DFT results

Calculations on PbSi$_{4}$CGe$_{4}$ (No. 44) with vdW-DF-C09 yield a DOS within ~0.2 eV of E$_{F}$ of 0.137 states/eV per atom.

With DFT-PBEsol, we obtain for Ag$_{2}$TaNbO$_{6}$ (No. 148) (uniaxial strain ε = +2% along [0001]) a lattice parameter a of 5.431 Å, a lattice constant c of 14.10 Å, a ρ of 8.100 g cm⁻³, a mean nearest-neighbour distance of 2.063 Å, a minimum distance from Ag to its nearest neighbors of 2.336 Å and a longest center-to-vertex distance in the Ag coordination polyhedron of 2.336 Å.